According to r²SCAN, a neutral Mn_{i} center in monoclinic potassium manganese chloride (KMnCl3) [P21/m, #11] (periodic cell with 30 atoms) (remark: not the ground state) has a total spin magnetic moment of the cell of 33 μ_B and a largest local spin magnetic moment μ_spin of 4.456 μ_B. At the PBEsol level, Sb substituting for Te (site 1 of 2) in CdZn3S2Te2 [P3m1] (1 in 8) shows a substitutional energy of 1.27 eV. According to r²SCAN+rVV10, a Ta_{Ti} center in tetragonal Sn2TiO4 [P42/mbc, #135] (1 of 4 replaced) (remark: doubtful) has a total spin magnetic moment of the cell of 0.500 μ_B and a largest local spin magnetic moment μ_spin of 0.471 μ_B. At the r²SCAN level, orthorhombic Y2Au3Ge [Pmm2, #25] shows an average DOS within approximately ±0.4 eV of the Fermi level of 0.429 states/eV per atom. At the HSEsol level, an isolated sheet of orthorhombic MoSeTe [Pnnm, #58] (number of layers: 2) shows a theoretical E_g of 1.58 eV. At the SevenNet-l3i5 (machine-learned potential) level, Pb8Se3S3 [C2/m] shows a Θ_D (elastic) of 108.5 K. According to r²SCAN, a neutral V_{Zn} center (site 3 of 3) in tetragonal Ca2Zn4Ga3Si [P-4m2, #115] (periodic cell with 30 atoms) has a mean outward NN displacement Δr around the defect of -0.460 angstrom and a maximum displacement of a host atom from its unrelaxed position of 2.360 angstrom. At the SOGGA level, the (010) surface of WNiAl [Cmmm] (14.7 Å film) shows an average DOS within approximately ±0.2 eV of the Fermi level of 0.927 states/eV per atom. At the PBEsol level, Cr substituting for V in Nb2V2C3 [C2/m] (10% Cr) shows an average DOS within approximately ±0.4 eV of the Fermi level of 0.496 states/eV per atom. At the optB88-vdW level, a Co_{Ni} center (8-fold site) in tetragonal Hf2IrNi3Si4 [P-4m2, #115] (1 of 12 replaced) shows an average DOS within approximately ±0.4 eV of the Fermi level of 0.335 states/eV per atom. At the SevenNet-l3i5 (machine-learned potential) level, a neutral Zr_{i} center in tetragonal Zr2InGa2 [P4/mbm, #127] (30-site supercell, all Δμ = 0 relative to the elemental phases) shows an E_f of -0.61 eV. According to r²SCANh, a Cd_{Zn} center in wurtzstannite copper zinc silicon selenide (12.5% Cd doping) has a theoretical maximum gap around the Fermi energy of 1.635 eV and a theoretical gap between the highest occupied and lowest unoccupied levels of 1.635 eV. Experiment gives undoped Cu2ZnSiSe4 (wurtz-stannite, Pmn21) a band gap of 2.2 eV (300 K, indirect). At the LDA level, an isolated sheet of monoclinic Sb6S3Se2Te4 [Cm, #8] (number of layers: 2) (remark: doubtful) shows an electron affinity of 4.74 eV. According to vdW-DF3-opt2, a (110) film of Ta2NbRu2Cu (about 8 Å thick, with Ir for the outermost Ru) has a vacuum work function of 4.49 eV. At the PBEsol level, a neutral Al_{La} center in tetragonal La2CuZn4Al3 [P-4m2, #115] (periodic cell with 30 atoms) shows an average DOS within approximately ±0.4 eV of the Fermi level of 0.449 states/eV per atom. According to PET-OMat-S (machine-learned potential), tetragonal W2IrRh [I4/mmm, #139] has a C44 of 200.6 GPa, a polycrystalline Poisson's ratio ν (Hill average) of 0.277, an aggregate compressional wave velocity V_P of 5.360 km/s, a v_t (polycrystal) of 2.977 km/s and a Θ_D (elastic) of 399.8 K.